| compound | symmetry | case | theory | remark | result |
|---|---|---|---|---|---|
| IrCo5Al6 | Cmmm, no. 65 | - | PBEsol+DMFT | - | max. long-lived d moment (PM state) 0.189 Bohr magnetons; largest instantaneous d-shell moment m_inst 1.330 Bohr magnetons; effective mass enhancement 1.407 |
| Pt7Co | I4/mmm | - | PBEsol+DMFT | not the ground state | max. long-lived d moment (PM state) 1.871 Bohr magnetons; largest instantaneous d-shell moment m_inst 1.994 Bohr magnetons |
| Sr2CuSb2O8 | C2/m, no. 12 | constrained to the Sr2CuP2O8 lattice | PBEsol+DMFT | - | max. long-lived d moment (PM state) 0.817 Bohr magnetons; largest instantaneous d-shell moment m_inst 0.927 Bohr magnetons |
| ZrNi8 | I4/mmm, no. 139 | constrained to the ZrIr8 lattice | PBEsol+DMFT | - | max. long-lived d moment (PM state) 0.369 Bohr magnetons; largest instantaneous d-shell moment m_inst 1.047 Bohr magnetons; effective mass enhancement 2.663 |
| MnCoAl2 | P4/mmm, no. 123 | - | PBEsol+DMFT | - | max. long-lived d moment (PM state) 1.471 Bohr magnetons; largest instantaneous d-shell moment m_inst 2.296 Bohr magnetons; effective mass enhancement 2.680 |
| Cu7Ni | Fm-3m, no. 225 | - | PBEsol+DMFT | - | max. long-lived d moment (PM state) 0.082 Bohr magnetons; largest instantaneous d-shell moment m_inst 0.949 Bohr magnetons; effective mass enhancement 1.164 |
| MnNi5Ga6 | Immm | - | PBEsol+DMFT | not the ground state | max. long-lived d moment (PM state) 1.724 Bohr magnetons; largest instantaneous d-shell moment m_inst 2.469 Bohr magnetons; effective mass enhancement 2.420 |
| W2MoVTe8 | P3m1, no. 156 | +0.75% isotropic strain within the (0001) plane | PBEsol+DMFT | - | max. long-lived d moment (PM state) 0.804 Bohr magnetons; largest instantaneous d-shell moment m_inst 2.019 Bohr magnetons; effective mass enhancement 1.700 |
| MnNiSn | Cmcm, no. 63 | - | PBEsol+DMFT | - | max. long-lived d moment (PM state) 3.407 Bohr magnetons; largest instantaneous d-shell moment m_inst 3.574 Bohr magnetons |
| FePt6Au | I4/mmm, no. 139 | - | PBEsol+DMFT | - | max. long-lived d moment (PM state) 3.000 Bohr magnetons; largest instantaneous d-shell moment m_inst 3.126 Bohr magnetons |
| RuCoIr6 | P4/mmm | - | PBEsol+DMFT | - | max. long-lived d moment (PM state) 0.422 Bohr magnetons; largest instantaneous d-shell moment m_inst 1.555 Bohr magnetons; effective mass enhancement 1.185 |
| Mn3Pt7 | C2/m, no. 12 | -2% uniaxial deformation along [010] | PBEsol+DMFT | - | max. long-lived d moment (PM state) 3.940 Bohr magnetons; largest instantaneous d-shell moment m_inst 4.043 Bohr magnetons |
| Sc3HfCo4 | Pmmm, no. 47 | - | PBEsol+DMFT | - | max. long-lived d moment (PM state) 0.272 Bohr magnetons; largest instantaneous d-shell moment m_inst 1.426 Bohr magnetons; effective mass enhancement 1.513 |
| Pd2F5 | C2/c, no. 15 | - | PBEsol+DMFT | - | max. long-lived d moment (PM state) 1.179 Bohr magnetons; largest instantaneous d-shell moment m_inst 1.536 Bohr magnetons; effective mass enhancement 4.414 |
| Ag4Co | Ibam, no. 72 | -0.75% uniaxial deformation along [100] | PBEsol+DMFT | - | max. long-lived d moment (PM state) 1.417 Bohr magnetons; largest instantaneous d-shell moment m_inst 1.748 Bohr magnetons; effective mass enhancement 5.328 |
| technetium hexafluoride | R-3, no. 148 | at 1 gigapascals | PBEsol+DMFT | - | max. long-lived d moment (PM state) 0.853 Bohr magnetons; largest instantaneous d-shell moment m_inst 1.645 Bohr magnetons |
| CuFeS2 | I-4 | +4.5% uniaxial strain along [001] | PBEsol+DMFT | - | max. long-lived d moment (PM state) 2.302 Bohr magnetons; largest instantaneous d-shell moment m_inst 2.714 Bohr magnetons |
| TiMn2Fe5 | I4/mmm | +3% biaxial strain in the (001) plane, other dimensions held | PBEsol+DMFT | - | max. long-lived d moment (PM state) 3.329 Bohr magnetons; largest instantaneous d-shell moment m_inst 3.548 Bohr magnetons |
| Ti4N3O | Cmmm, no. 65 | - | PBEsol+DMFT | - | max. long-lived d moment (PM state) 0.096 Bohr magnetons; largest instantaneous d-shell moment m_inst 1.450 Bohr magnetons; effective mass enhancement 1.213 |
| Ru2Co2Ag | I4mm, no. 107 | - | PBEsol+DMFT | - | max. long-lived d moment (PM state) 0.502 Bohr magnetons; largest instantaneous d-shell moment m_inst 1.589 Bohr magnetons; effective mass enhancement 1.609 |
| CaNbO2 | R-3m | - | PBEsol+DMFT | - | max. long-lived d moment (PM state) 0.150 Bohr magnetons; largest instantaneous d-shell moment m_inst 1.576 Bohr magnetons; effective mass enhancement 1.208 |
| CrFe2Ni5 | I4/mmm, no. 139 | - | PBEsol+DMFT | - | max. long-lived d moment (PM state) 2.041 Bohr magnetons; largest instantaneous d-shell moment m_inst 2.601 Bohr magnetons |
| CoNiAl2 | I4/mmm | - | PBEsol+DMFT | - | max. long-lived d moment (PM state) 0.291 Bohr magnetons; largest instantaneous d-shell moment m_inst 1.335 Bohr magnetons; effective mass enhancement 1.427 |
| Ta5Ru | C2/m | -1.5% biaxial strain in the (001) plane | PBEsol+DMFT | - | max. long-lived d moment (PM state) 0.000 Bohr magnetons; largest instantaneous d-shell moment m_inst 1.507 Bohr magnetons; effective mass enhancement 1.012 |